{"formula": "tetragonal (P42/nmc) Hf0.5Zr0.5O2 with Ce on 25% of the cation sites", "case": "stress-free, one quasi-random Hf12Zr12Ce8O64 cell", "xc": "DFT (LDA)", "remark": "the same calculation in r2SCAN+rVV10 missed its lab check", "energy relative to the polar Pca21 phase [meV per formula unit]": -19.1}